| Formula | Space group | System | Theory | Remark | Result | lab value |
|---|---|---|---|---|---|---|
| zirconium dodecaboride (ZrB12) | Fm-3m, #225 | (001) slab, 7.4 Å film | DFT (r2SCAN) | doubtful: it includes the strain energy of another functional's geometry | surface formation energy 4.04 J/m² | - |
| NbWTi2O8 | Cm, #8 | - | DFT (r2SCAN) | - | a-axis lattice constant 9.885 Å; b lattice parameter 3.803 Å; lattice parameter c 7.972 Å | - |
| WMoTe4 | - | two-dimensional (2D) nanosheet | DFT (LDA) | doubtful: it includes the strain energy of another functional's geometry | ΔEf -0.12 eV atom⁻¹ | - |
| ZrAsP | Pmc21, #26 | - | TPSS | - | DOS within ~0.4 eV of EF 0.175 states/eV per atom | - |
| rock salt indium monoselenide | - | - | DFT (PBE) | - | DOS within ~0.4 eV of EF 0.453 states/eV per atom | - |
| Cu3Au-type PdAu3 | - | (111) slab, 7.1 Å film | vdW-DF2 | doubtful: the reference from which the result counts may be unsound | surface formation energy 0.89 J/m² | - |
| Mn2SSe | R-3m, #166 | phosphorus replacing selenium (P(Se)), 1 in 7 | DFT (PBEsol) | doubtful | net μ_spin per cell 0.001 μ_B; highest spin magnetic moment among all atomic sites 3.834 μ_B | - |
| MoAl12 | Im-3, #204 | - | DFT (PBEsol) | - | a-axis lattice constant 7.536 Å; ρ 3.257 g cm⁻³; average nearest-neighbor distance ⟨dNN⟩ 2.713 Å; minimum atomic pair distance r_min 2.713 Å | a = 7.582 Å (cubic), density 3.28 g/cm³ (pycnometric) |